{"formula": "Al1 Cd1 In1 O4", "sg": "R3m", "xc": "DFT (PBEsol)", "remark": "without LO-TO splitting", "highest zone-center phonon frequency [cm⁻¹]": 672}
{"formula": "Cu1 H2 In1 O2", "sg": "P-4m2", "case": "at 2 GPa", "xc": "BLYP", "remark": "doubtful", "density of states within about 0.2 eV of the Fermi level [states/eV per atom]": 0.121}
{"formula": "Ge4 Ir1 Ni1 Pd2", "sg": "Pm", "xc": "optB86b-vdW", "density of states within about 0.2 eV of the Fermi level [states/eV per atom]": 0.282}
{"formula": "SnSi3", "sg": "R-3m", "xc": "revTPSS", "density of states within about 0.2 eV of the Fermi level [states/eV per atom]": 0.512, "mean Fermi velocity [10⁵ m/s]": 8.063}
{"formula": "AuCuF2", "sg": "R3m", "case": "at 1.5 GPa", "xc": "DFT (PBE)", "volume [Å³ per atom]": 13.7}
{"formula": "TiWNbC2", "sg": "R3m", "xc": "DFT (PBEsol)", "formation energy [eV per atom]": -0.56}
{"formula": "Hf1 O6 Pb1 Sr2", "sg": "I4/m", "xc": "r2SCAN meta-GGA", "formation energy [eV per atom]": -2.77}
{"formula": "wurtzite AlN", "sg": "P63mc", "case": "+1% biaxial strain in the (10-10) plane", "xc": "PW91", "mean electron effective mass [electron masses]": 0.29}